Computed values

Q: What does r2SCAN+U+rVV10 give for trigonal MnFe2O4 in P3m1?
A: The formation energy is -1.71 eV per atom.
Measurements on MnFe2O4 (spinel, Fd-3m) find a formation enthalpy of -293.5 kcal/mol (298 K, galvanic cell EMF).

Task: estimate the r2SCAN+rVV10 result for monoclinic ScSiBi4 in P2/c.
Answer: formation energy -0.21 eV per atom

Q: What does r²SCAN give for μ-Nb6Co7 in R-3m (remark: the magnetic order is undecided)?
A: The largest atomic moment is 1.90 μB, the magnetisation is 0.00 T, the size of the spin polarisation at Fermi level is 0.00 % and the lead of parallel spins over the best other order is -4 meV per magnetic atom.

Q: What does r²SCAN give for trigonal Ga2V3S6 in P-3m1?
A: The volume is 18.9 Å³ per atom.

Task: estimate the r2SCAN+rVV10 result for trigonal YIn2N3 in P-3m1.
Answer: net magnetic moment 0.00 μB per atom

Task: estimate the r2SCAN+rVV10 result for monoclinic GaGeBi2 in Pm.
Answer: volume 30.5 Å³ per atom

Q: What does r²SCAN give for hexagonal LaMn3Au2 in P6/mmm?
A: The bulk modulus is 87 GPa.

Q: What does r²SCAN give for monoclinic FeGeTe in C2/m?
A: The formation energy is 0.18 eV per atom.

Q: What does r²SCAN give for FeBe3 in Pm-3m?
A: The net magnetic moment is 0.43 μB per atom.

Q: What does r²SCAN give for hexagonal TaCo3B2 in P63/mmc (remark: the magnetic order is undecided)?
A: The largest atomic moment is 0.75 μB, the magnetisation is 0.12 T, the size of the spin polarisation at Fermi level is 22 % and the lead of parallel spins over the best other order is 3 meV per magnetic atom.

Task: estimate the r2SCAN+U result for the (21-34) face of rhombohedral ZnMn6O7 in R3.
Answer: surface energy 1.13 J/m²

Task: estimate the r2SCAN+D4 result for rhombohedral AgSbSe2 in R-3m.
Answer: formation energy -0.22 eV per atom
As measured, AgSbSe2 (Fm-3m) has a formation enthalpy of -91 kJ/mol (298 K, EMF).